Computed values

## SnZnS2, sheet
HSE06@PBE results
remark: doubtful
electron affinity χ: 4.1 eV

## zinc blende aluminum nitride
r2SCAN meta-GGA results
calculated E_gap: 3.9 eV
experiment: band gap 5.34 eV (zincblende)

## SnSi₄C₃Ge₂ [Cm, No. 8], neutral germanium interstitial, 30-atom supercell
rSCAN results
density of states N(E) averaged over approximately E_F ± 0.4 eV: 0.168 states/eV per atom

## Ge3N4, (0001) film, about 8 Å thick, with P for the outermost N
PBE+D3 results
electron affinity χ: 4.6 eV

## Ti₂CSi [Pmc2₁, No. 26]
RPBE results
remark: doubtful: it includes the strain energy of another functional's geometry
formation enthalpy: -0.4 eV per atom

## TaNbC [P3m1, No. 156], (112̄0)-oriented surface, 6.2 Å thick
DFT (PBEsol) results
mean nearest-neighbour (NN) spacing: 2.101 angstrom
slab thickness between the outermost nuclei: 4.533 angstrom
shortest interatomic contact: 2.068 angstrom

## α-GeTe [R3m], under -1.6% of biaxial strain in the (0001) plane
DFT (PBE) results
calculated HOMO-LUMO gap: 0.191 eV

## Mg₂CdZnO₄ [Pm, No. 6], neutral vacancy on the oxygen sublattice (next to 1 Cd, 1 Mg and 2 Zn), 32-atom cell, μ_i = μ_i(pure element)
DFT (PBE) results
formation energy E_f: 3.4 eV

## Sc2AlN3 [P-3m1], (10-10) surface, 13.4 Å film
DFT (PBE) results
mean nearest-neighbour (NN) spacing: 2.058 angstrom
slab thickness between the outermost nuclei: 12.17 angstrom
shortest interatomic contact: 1.893 angstrom

## ZrSnTe₄ [P3̄m1, No. 164]
r2SCAN meta-GGA results
density of states N(E) averaged over approximately E_F ± 0.4 eV: 0.292 states/eV per atom

## CaCdBiF [P4/nmm, No. 129], substitutional tellurium impurity at the bismuth site, substitution level 1/8
r²SCAN+D4+SOC results
remark: doubtful: it includes the strain energy of another functional's geometry
ΔE_sub: -0.4 eV

## SnGeS₄, sheet
DFT (PBEsol) results
lattice parameter a: 3.518 angstrom
b-axis length: 6.112 angstrom
mean nearest-neighbour (NN) spacing: 2.446 angstrom
thickness d from the bottommost to the topmost atom: 2.901 angstrom
mean S–neighbor distance (3 nearest neighbors): 2.489 angstrom

## MnCo [P6̄m2, No. 187], (112̄0)-oriented surface, 7.3 Å thick
DFT (PBEsol) results
remark: doubtful
density of states N(E) averaged over approximately E_F ± 0.2 eV: 2.023 states/eV per atom

## Si₂CGe [P3m1, No. 156], (112̄0)-oriented surface, 7.0 Å thick
DFT (PBE) results
electron affinity χ: 4.4 eV

## Cu₂GaAlO₄ [P3̄m1, No. 164]
SevenNet-l3i5 (machine-learned potential) results
lowest zone-centre optic mode frequency (negative when imaginary): 61.01 cm-1

## Y4Pt4Sn3Ge [P-43m]
DFT (PBEsol) results
remark: doubtful: the cell and its end members may not have kept one structure
enthalpy of mixing ΔH_mix from the F4̄3m end members YPtSn and YPtGe: 8.981 meV/atom

## WSn₃S₈ [R3̄m, No. 166], substitutional indium impurity at the tin site, 16.7% In doping
DFT-LDA results
density of states N(E) averaged over approximately E_F ± 0.4 eV: 0.292 states/eV per atom

## IrCS₄ [P2₁/c, No. 14], (010)-oriented surface, 5.7 Å thick
DFT (PBEsol) results
remark: doubtful
density of states N(E) averaged over approximately E_F ± 0.2 eV: 0.213 states/eV per atom

## In₂SeS [P6₃mc, No. 186], sheet, 2 layers thick
HSE06@PBE results
remark: doubtful
VBM depth below vacuum: 6.5 eV

## ε-FeSi-type nickel monosilicide, substitutional gold impurity at the nickel site, 25% Au doping
DFT (PBE) results
density of states N(E) averaged over approximately E_F ± 0.4 eV: 0.398 states/eV per atom

## tantalum pentoxide (Ta₂O₅) [Pbam, No. 55]
SevenNet-0+D3(BJ) (machine-learned potential) results
remark: doubtful: it relaxed to a cell whose proportions differ from the given one's by over 8%
formation enthalpy: -2.8 eV per atom
experiment: Ta2O5 (β, orthorhombic): formation enthalpy -2047.3 kJ/mol

## Ti3PtSi4 [Pm], neutral Ti vacancy (site 2 of 3), 32-atom cell
DFT (PBEsol) results
avg. 1NN radial relaxation around the defect (+ outward, − inward): -0.091 angstrom
largest displacement magnitude among host-lattice atoms: 0.166 angstrom

## CaCd₂P₂ [P3̄m1, No. 164], (112̄0)-oriented surface, 6.5 Å thick
PBE+D3(BJ) results
electron affinity χ: 4.1 eV

## Ti₂NbCN₂ [Imm2, No. 44], (010)-oriented surface, 4.3 Å thick
MACE-MPA-0 (machine-learned potential) results
surface energy: 1.8 J/m2